Calculated properties

MgIr₂Ga₂ (space group P4/mbm, no. 127) (at 6 GPa) was studied in r2SCAN, where its V/N equals 14.6 Å^3/atom. alpha-PbO (space group P4/nmm) was studied in LDA, where its directionally averaged hole effective mass (harmonic mean) equals 2.548 mₑ. CdSb₄Te₇ (space group P-3m1, no. 164) was studied in LDA (remark: doubtful: it includes the strain energy of another functional's geometry), where its enthalpy of formation equals -0.12 eV per atom. Cu₆In₂BiSb (space group P-6m2, no. 187) was studied in WC (remark: doubtful: the k-mesh, or the interpolation on it, may be too coarse), where its DOS near E_F (about ±0.2 eV) equals 0.429 states/eV per atom. LiHS (space group Pmc21) was studied in DD-r2SCANH, where its calculated smallest direct gap equals 6.016 eV. Within r2SCAN+rVV10, AuTlI₄ (space group C2/m, no. 12) is found to have a V/N of 39.4 Å^3/atom. Within PBEsol, HfCoSi (space group Pnma, no. 62) (-1.2% biaxial strain in the (001) plane) is found to have a V/N of 13.8 Å^3/atom. Al4GaP3As2 (space group Cm) was studied in GFN1-xTB (tight binding) (remark: without LO-TO splitting), where its top zone-centre optical mode equals 408 cm^-1. AgNiRhCl₆ (space group P-31m, no. 162) was studied in r2SCAN+rVV10, where its density ρ equals 4.171 g/cc, its ⟨d_NN⟩ equals 2.381 Å, its unit cell dimension a equals 6.205 Å, its length of lattice vector c equals 11.52 Å and its mean bond length between the Ag site and its 3 nearest neighbours equals 2.427 Å. Within r2SCAN, CsMg₂Zn₂Bi₃ (space group R-3m, no. 166) is found to have an enthalpy of formation of -0.28 eV per atom. Within rVV10, Tl4SSe (space group C2/m) is found to have a calculated VBM–CBM gap of 0.00 eV. Within HSE06, Sc₃GeN (space group Pm-3m, no. 221) (at 12 GPa) is found to have a DOS near E_F (about ±0.2 eV) of 0.421 states/eV per atom. CrCoTe (space group Cmcm) (at 4 GPa) was studied in r2SCAN+D3(BJ), where its DOS near E_F (about ±0.2 eV) equals 0.495 states/eV per atom, its Hill-averaged shear modulus G_H equals 57.62 GPa, its Young's modulus (Voigt–Reuss–Hill average) equals 141.6 GPa and its polycrystalline Poisson's ratio ν (Hill average) equals 0.229. Within LDA, W₂VS₅Te (space group P3m1, no. 156) (remark: doubtful) is found to have an enthalpy of formation of -0.85 eV per atom. Ga4AlAsP4 (space group Imm2) was studied in PBEsol (remark: doubtful), where its conduction-band effective mass equals 0.32 mₑ. Within HSE06, Cr₂WCo₅ (space group Cmmm, no. 65) (remark: doubtful: the cell isn't fully relaxed) is found to have a total magnetic moment per atom of 1.73 μ_B/atom.